{"compound": "HfTiO4", "space_group": "Cm", "system": "+2% uniaxial strain along [010]", "lab value": "unstrained HfTiO4 (Pbcn): density = 7.21 g/cm³", "method": "PBE", "unit-cell parameter a [Å]": 12.79, "unit-cell edge length b [Å]": 3.973, "unit-cell edge length c [Å]": 6.783, "mass per unit volume [g/cm³]": 5.850, "mean distance to the closest neighbouring atom [Å]": 1.919, "minimum first-shell distance around O [Å]": 1.739}
{"compound": "ZnTe", "space_group": "P63mc", "system": "+1% uniaxial strain along [0001], other dimensions held", "method": "Stillinger-Weber (force field)", "E(ε) − E(0) [meV per atom]": 0.720, "axial stress under uniaxial loading (tensile positive) [GPa]": 0.826}
{"compound": "Ta2NbCN2", "space_group": "Pm, #6", "system": "(100) biaxial strain, ε = -1.5%", "method": "PBE", "unit-cell parameter a [Å]": 5.248, "unit-cell edge length b [Å]": 2.891, "unit-cell edge length c [Å]": 5.220, "mass per unit volume [g/cm³]": 11.84, "mean distance to the closest neighbouring atom [Å]": 2.086, "minimum first-shell distance around N [Å]": 2.029}
{"compound": "TiRuNbN3", "space_group": "P3m1, #156", "method": "SCAN", "V/N [A^3/atom]": 10}
{"compound": "Co3NiGeSi3", "space_group": "R3", "system": "+2% biaxial strain in the (0001) plane", "method": "GFN1-xTB (tight binding)", "V/N [A^3/atom]": 12}
{"compound": "NiSi", "space_group": "Pmmn", "system": "+1.5% uniaxial strain along [010], other dimensions held", "method": "PBE", "D(E) averaged from about 0.2 eV below to about 0.2 eV above EF [states/eV per atom]": 0.281, "average electron speed at the Fermi level [10⁵ m/s]": 5.732}
{"compound": "PtMoSe4", "space_group": "P-3m1", "method": "rev-vdW-DF2", "V/N [A^3/atom]": 21}
{"compound": "Bi3SbTe6", "space_group": "R3m, #160", "system": "(0001) biaxial strain, ε = -1%", "method": "rev-vdW-DF2", "calculated bandgap energy [eV]": 0.2}